First-principles data

In_As point defect near the HfO2/In-terminated InAs(001) heterointerface, 1.1 Å into the InAs from interface 2, the lower cation-terminated (001) face of InAs against HfO2, at a site bonded to 4 In | TASK (remark: one site in one model; a metastable level in HSE06; includes a wider rearrangement of the stack; not converged with the cell's size; its depth differs with its charge; the same calculation in HSE06 missed its lab check) | transition level above valence band of InAs (+2/+1): 0.33 eV